Computed values

monoclinic TiGeO4 (P2_1) (4/4 SL) was studied in HSE06, where its calculated VBM–CBM gap equals 5.6 eV.
Within PBEsol, rock-salt YN (remark: doubtful: the gap is so narrow that the bands may be crossed or inverted) is found to have a calculated VBM–CBM gap of 0.1 eV. As measured, it has a band gap of 1.5 eV.
orthorhombic TaCoMo (Imma) (1/1 SL) was studied in r2SCAN, where its calculated VBM–CBM gap equals 0.0 eV.
Within PBEsol, rhombohedral PbSnTe2 (R3m) (remark: doubtful: the gap is so narrow that the bands may be crossed or inverted) is found to have a calculated VBM–CBM gap of 0.0 eV.
Rh2AlGa (Fm-3m) (1 + 1 superlattice) was studied in PBEsol+DMFT, where its calculated VBM–CBM gap equals 0.0 eV.
Within HSEsol, a 2D sheet of PbZnSe2 is found to have a calculated VBM–CBM gap of 1.1 eV.
Within HSE06, orthorhombic HfTaW2Si2 (Fmm2) is found to have a calculated VBM–CBM gap of 0.0 eV.
Within HSE06, hexagonal NbMoNi6 (P-6m2) (1/1 SL) is found to have a calculated VBM–CBM gap of 0.0 eV.
ZrMoMgC (P63mc) was studied in HSE12, where its calculated VBM–CBM gap equals 0.0 eV.
Within HSEsol, monoclinic Sc4Mn2Fe2Si3Ge (Pm) (4/4 SL) is found to have a calculated VBM–CBM gap of 0.0 eV.
Within r2SCAN, monoclinic TiCoNiAl2 (Pm) (1/1 SL) is found to have a calculated VBM–CBM gap of 0.0 eV.
Within HISS, orthorhombic Y4Ru2Zn2BC (Pmma) (2/2 SL) is found to have a calculated VBM–CBM gap of 0.0 eV.